Compound, Space group, Theory, Result
MnP2S6, C2, r²SCAN+rVV10, rms vibrational amplitude of S in the a direction at 298 K 0.101 Å; b-axis RMS displacement of S at 298 K 0.102 Å; rms vibrational amplitude of sulfur in the c direction at 298 K 0.122 Å
MnAl₂Se₂S₂, "C2, No. 5", r2SCAN, rms vibrational amplitude of Mn in the a direction at 298 K 0.107 Å; b-axis RMS displacement of Mn at 298 K 0.128 Å; rms vibrational amplitude of manganese in the c direction at 298 K 0.113 Å; rms vibrational amplitude of Al in the a direction at 298 K 0.100 Å; b-axis RMS displacement of Al at 298 K 0.098 Å; rms vibrational amplitude of aluminum in the c direction at 298 K 0.102 Å
Mn₂Ga₂Se₅, "P3̄m1, No. 164", r²SCAN+rVV10, rms vibrational amplitude of manganese in the c direction at 298 K 0.128 Å; rms vibrational amplitude of gallium in the c direction at 298 K 0.109 Å; rms vibrational amplitude of selenium in the c direction at 298 K 0.104 Å
Cu2MgSiSeS3, Cm, r2SCAN, rms vibrational amplitude of Si in the a direction at 298 K 0.085 Å; b-axis RMS displacement of Si at 298 K 0.086 Å; rms vibrational amplitude of silicon in the c direction at 298 K 0.084 Å; rms vibrational amplitude of Se in the a direction at 298 K 0.093 Å; b-axis RMS displacement of Se at 298 K 0.098 Å; rms vibrational amplitude of selenium in the c direction at 298 K 0.103 Å